In₂TeSe₄ in I4/m, (100) surface | the study of adsorption in HSE06+D4 (starting from r2SCAN+rVV10's structures) | ΔE_ads(CO) at the HSE06-D4 level: -0.29 eV
Y2CuTe in Cmcm, (010) surface | the study of adsorption in HSE06+D4 (starting from r2SCAN's structures) | ΔE_ads(CO) at the HSE06-D4 level: -0.77 eV